bare Cu(111) surface, surface Cu atom (bonded to 9 Cu, and to Cl and Mo of the adsorbate; 0.1 Å above the adsorbate-free surface's top heavy atom; one of 2 alike) beside the adsorbed product of the step MoCl3* → MoCl2* + Cl* (earlier: MoCl5 dissociates at its bond to Cl, then the fragment gives Cl to the face), 1.14 nm⁻² coverage by RPBE ΔSCF on r2SCAN+rVV10 geometries (remark: its lab check passed, but had no case like this; the product may have lower forms) → Fermi-referenced Cu 2p3/2 XPS binding energy calibrated to a single measured peak 932.61 eV, binding energy offset of the copper 2p3/2 photoemission peak from the substrate's own peak -0.20 eV